Calculated properties

crystal	symmetry	theory	bulk modulus [GPa]
Ca2IrPd3Sn4	P-4m2	r²SCAN	90
Lu$_{11}$O$_{24}$Y$_5$	#5	r²SCAN	160
Gd$_3$O$_7$Ta	#2	r²SCAN	163
Pb$_3$TeZr$_5$	#193	r²SCAN	102
F$_3$Ti	#15	r2SCAN+U	17
Cu$_5$Zn$_7$Zr	#44	r²SCAN	127
Co$_3$Ga$_4$	#166	r²SCAN	143
Sc6AlSb2	P-62m	r²SCAN	73
O$_6$ScTaV$_2$	#146	r2SCAN+U	179
Al$_3$CoMg$_3$Si$_2$	#189	r²SCAN	84
Bi$_4$Ti$_3$Y	#69	r²SCAN	77
Ag$_2$CaF$_8$Ga	#10	r²SCAN	28
C₄H₆CdClN₃O₃S	#2	r2SCAN+rVV10	29
Ba$_3$Ga$_2$Sn$_4$	#12	r²SCAN	38
PdRuW	#63	r²SCAN	280
AgPS$_4$Zn	#33	r²SCAN	41